Calculated properties

We ran the study of doping limits (r²SCAN, against HSE06's band edges) on tetragonal Ca1 Ge1 N2 (space group I-42d) and found that its n-type doping limit below the conduction-band bottom is 1.42 eV. When NaMg4V3O12 (space group I-42d) is calculated with the study of doping limits (r²SCAN, against HSE06's band edges), the n-type doping limit below the conduction-band bottom is 0.42 eV and the p-type doping limit above the valence-band top is 1.58 eV. When RbAg2AsS4 (space group I222) is calculated with the study of doping limits (r²SCAN+rVV10, against HSE06's band edges), the n-type doping limit below the conduction-band bottom is 0.90 eV. When orthorhombic B5 I1 Mg8 N10 (space group Imma) is calculated with the study of doping limits (r²SCAN, against HSE06's band edges), the n-type doping limit below the conduction-band bottom is -0.95 eV, the p-type doping limit above the valence-band top is 0.98 eV and the higher doping limit is 0.98 eV. We ran the study of doping limits (r²SCAN, against HSE06's band edges) on LiH (space group Fm-3m) and found that its n-type doping limit below the conduction-band bottom is -0.05 eV and its p-type doping limit above the valence-band top is 1.97 eV. When monoclinic As6 Be4 Ca3 Zn2 (space group C2/m) is calculated with the study of doping limits (r²SCAN+rVV10, against HSE06's band edges), the n-type doping limit below the conduction-band bottom is 0.24 eV and the p-type doping limit above the valence-band top is -1.11 eV. We ran the study of doping limits (r²SCAN+rVV10, against HSE06's band edges) on tetragonal Cd4 Cs1 P3 (space group P4/mmm) and found that its n-type doping limit below the conduction-band bottom is 0.17 eV and its p-type doping limit above the valence-band top is -0.12 eV. We ran the study of doping limits (r²SCAN+rVV10, against HSE06's band edges) on vacancy-ordered double perovskite K2SnCl6 (space group Fm-3m) and found that its n-type doping limit below the conduction-band bottom is 0.00 eV, its p-type doping limit above the valence-band top is 1.49 eV and its higher doping limit is 1.49 eV.